DFT results

crystal, space group, system, functional, remark, result
V2MoCr, "Fm-3m, #225", -, revTPSS, -, mean density of states in a window of roughly ±0.2 eV centred on EF 0.841 states/eV per atom; average vF 5.115 10⁵ m/s
YAgTe2, "C2/m, #12", -, PET-OMAD-S (machine-learned potential), -, min. optical phonon freq. at Γ (imag. as negative) 59.55 cm^-1
Al3AsSb2, "P-4m2, #115", -, r2SCANh, -, calculated minimum direct band gap 1.589 eV
SrPbS2, R-3m, -, DFT-HSE06, -, E_f -1.42 eV per atom
MgCd4SeTe4, "R3m, #160", -, rev-vdW-DF2, -, mh* (harmonic average over directions) 0.146 m₀
VCu3, "Fm-3m, #225", -, DFT (LDA), -, mean density of states in a window of roughly ±0.2 eV centred on EF 0.553 states/eV per atom; average vF 2.763 10⁵ m/s
Sc2TiAlO, "P4/mmm, #123", -, DFT (LDA), -, mean density of states in a window of roughly ±0.2 eV centred on EF 0.737 states/eV per atom
ScRu6P4, P-6m2, -, PET-OMAD-S (machine-learned potential), -, V/N 13.4 A^3/atom
CaZrN2, "R-3m, #166", at 1.5 GPa, DFT-r2SCAN, without LO-TO splitting, ω_max(Γ) 621 cm^-1
ilmenite-type CdSnO3, -, -, optB86b-vdW, doubtful: it includes the strain energy of another functional's geometry, E_f -1.64 eV per atom
Na2Pb2S3, "C2/m, #12", -, DFT-PBEsol, -, E_f -0.75 eV per atom
SiH, R-3m, -, HSE06+D3, -, calculated minimum direct band gap 3.156 eV